Q: What does r2SCAN with HSE06 band edges give for interstitial Rb in Rb2ThF6 (space group P-62m, No. 189) (remark: further charges may be stable)?
A: The transition level above valence band (+1/0) is 7.13 eV and the transition level below conduction band (+1/0) is 1.60 eV.

Task: estimate the HSE06 hybrid DFT result for a Li interstitial defect in Pd(IO3)2 (palladium(II) iodate) (space group Pbca, No. 61) (remark: further charges may be stable).
Answer: transition level above valence band (+1/0) 2.13 eV and transition level below conduction band (+1/0) 0.73 eV